Computed values

pyrochlore Mn₂In₂O₇ (ion: H, by: interstitial, directions: 3) was studied in a search for hops corrected in HSE06 (with a learned potential, which alone relaxed some or all structures), where its HSE06 3D percolation barrier for interstitial H migration equals 0.53 eV.
Within r2SCAN meta-GGA, KMoO₃ [Cmcm, orthorhombic] is found to have a bulk modulus K of 108 GPa.
The (201) surface plane of NaLiCuP [Pmn2₁, orthorhombic] was studied in r2SCAN meta-GGA, where its E_surf equals 0.52 J m-2.
The (011) surface plane of UO₂(SO₄) (uranyl sulphate) [P2₁/c, monoclinic] was studied in r²SCAN+rVV10, where its E_surf equals 0.51 J m-2.
Within HSE06 hybrid DFT, Ti3GeO8 [C2/m] is found to have a theoretical direct gap Eg^dir of 4.39 eV, a theoretical SOC-corrected band gap of 4.08 eV, a theoretical density of 4.30 g/cm³ and an E_hull (compound itself excluded from the hull) of 21 meV/atom.
Within DFT (PBEsol), Cr₅Si [Cmmm, orthorhombic] is found to have a rigidity modulus of 144 GPa and a Young's modulus of 367 GPa.
Within RPBE, the (100) surface plane of Ta₃Fe₅Be₂ [P4/mbm, tetragonal] is found to have a RPBE ΔE_ads(*H) of -0.64 eV, a RPBE ΔE_ads(*N) of -1.50 eV and a RPBE adsorption energy of H relative to that of N of 0.86 eV.
Na₃Zn₂AuO₃ [P-62m, hexagonal] was studied in r²SCAN+rVV10, where its net magnetic moment μ equals 0.00 Bohr magnetons per atom.
Within r²SCAN+rVV10, the (001) surface plane of GaTi₂VO₈ [Cmce, orthorhombic] is found to have an ionisation energy I at the semilocal level of 7.61 eV and an electron affinity Eea calculated with a semilocal XC functional of 6.24 eV.
Within r2SCAN meta-GGA, Pb₂PtSe₂ [P1, triclinic] is found to have a theoretical density of 9.65 g/cm³, an E_hull (compound itself excluded from the hull) of 90 meV/atom and a cohesive energy of 3.74 eV per atom.
Within r2SCAN meta-GGA, LaCo [R-3m] is found to have a volume per atom of 25.8 Å3/atom.
CF₂ (Teflon) [Pnma, orthorhombic] was studied in r²SCAN+rVV10, where its theoretical density equals 2.72 g/cm³, its E_hull (compound itself excluded from the hull) equals 191 meV/atom and its cohesive energy equals 4.67 eV per atom.
Within r2SCAN meta-GGA, YCoGe [P4/nmm, tetragonal] is found to have a net magnetic moment μ of 0.00 Bohr magnetons per atom.
Within r2SCAN meta-GGA, the (0001) surface plane of LiLa₂AsO₆ [R-3, rhombohedral] (remark: may be polar) is found to have an E_surf of 1.30 J m-2.
An isolated Ca solute atom in CaZr₃₅ [P-6m2, hexagonal] was studied in r2SCAN meta-GGA, where its dopant solution energy equals 1.09 eV, its dopant solution energy at the solubility limit equals 1.09 eV, its impurity relaxation volume Ω_rel equals 6.8 Å³ and its binding energy E_bind between a dopant atom and a vacancy equals 0.24 eV.
Within r2SCAN meta-GGA, Pt₆CuGa [Fm-3m, cubic] is found to have a theoretical density of 18.41 g/cm³, an E_hull (compound itself excluded from the hull) of 35 meV/atom, a cohesive energy of 5.38 eV per atom and a density of states at the Fermi energy of 0.99 per eV per atom.